Computed values

* InGa2AlS6 (space group C2/c): r²SCAN E_f -0.90 eV atom⁻¹
* Mo3AsP2 (space group R32): RPA@r2SCAN E_f -0.52 eV atom⁻¹
* Sr4SeTe3 (space group Cmmm): LAK E_f -1.99 eV atom⁻¹
* SrSbO3 (space group R3): r²SCAN E_f -2.21 eV atom⁻¹
* Ru4Co (space group R-3m): GGA-PBEsol E_f 0.16 eV atom⁻¹
* Cd4Sn2Se3S5 (space group Pm): optPBE-vdW (remark: doubtful: it includes the strain energy of another functional's geometry) E_f -0.55 eV atom⁻¹
* V2IrRh5 (space group Amm2): RPA@r2SCAN E_f -0.44 eV atom⁻¹
* TmZnSn2 (space group P4/nmm): GGA-PBEsol E_f -0.46 eV atom⁻¹